Task: estimate the rev-vdW-DF2 result for HI* + Cl* → HCl* + I* on Ru(0001) (7.9 Cl/nm² precoverage) (A = 1.02 nm²) (remark: not checked against measurements; an adsorbed state may be short-lived).
Answer: surface reaction energy ΔE, each adsorbate in its own cell -0.46 eV

Task: estimate the optB88-vdW//rev-vdW-DF2 result for *MoCl<sub>5</sub> + *H → *MoCl<sub>4</sub> + *HCl on Mo(110) (remark: this method puts whole depositions too far uphill).
Answer: surface reaction energy ΔE, each adsorbate in its own cell 1.05 eV